Calculated properties

| formula | space group | case | method | result |
|---|---|---|---|---|
| In4B3P7 | Imm2 | at 6 GPa | hybrid DFT (HSE06) | calculated band gap 0.98 eV |
| AuBaSeF | P4/nmm, No. 129 | - | DFT (r2SCAN) | direction-averaged hole mass m<sub>h</sub> (harmonic mean) 0.613 mₑ |
| CHN<sub>5</sub>O<sub>3</sub> | Cc, No. 9 | - | r²SCAN+D3(BJ) | G<sub>VRH</sub> 9.02 GPa; E<sub>Hill</sub> 22.05 GPa; VRH Poisson's ratio 0.222 |
| AlYLaMg | P4<sub>2</sub>/mmc, No. 131 | - | MACE-MPA-0 (machine-learned potential) | energy difference ΔE with respect to the F-43m ordered configuration 15.74 meV atom⁻¹ |
| chalcopyrite copper gallium telluride | - | - | optB88-vdW | m<sub>e</sub>* 0.04 mₑ |
| NbB4 | Immm | - | DFT (PBEsol) | K<sub>0</sub> 255 GPa |
| CrTa<sub>2</sub> | I4/mmm, No. 139 | - | DFT (PBEsol) | elastic stiffness c13 167.9 GPa; elastic stiffness c33 330.7 GPa; elastic stiffness c44 29.75 GPa; VRH Poisson's ratio 0.403; speed of sound (longitudinal, polycrystalline) 4.389 km/s; aggregate shear-wave velocity V<sub>S</sub> 1.771 km/s |
| IrBaK<sub>2</sub>O<sub>5</sub> | Immm, No. 71 | under 2 GPa | DFT (PBEsol) | electronic DOS in a window of about ±0.2 eV centered on the Fermi energy 0.666 states/eV per atom |